{"compound": "SrTiO3 perovskite (2 In_Ti + 1 O vacancy per 8 f.u.)", "system": "most favorable arrangement found, cell and ions relaxed, space group P1, referred to pseudo-cubic axes a ≤ b ≤ c", "method": "LDA", "remark": "the same calculation in r2SCAN+rVV10 missed its lab check; the cell is polar, so this may be a frozen ferroelectric's response; omits the quantum motion that keeps real SrTiO3 non-polar", "fractional soft-mode contribution to ε_ion along a": 0.11}
{"compound": "Ruddlesden-Popper Sr2TiO4 with 1 Sr replaced by Ca per 4 formula units", "system": "stress-free, space group Cm, the ideal Ruddlesden-Popper cell's axes a ≤ b", "method": "LDA", "remark": "the same calculation in r2SCAN+rVV10 missed its lab check; the cell is polar, so this may be a frozen ferroelectric's response", "fractional soft-mode contribution to ε_ion along a": 0.35}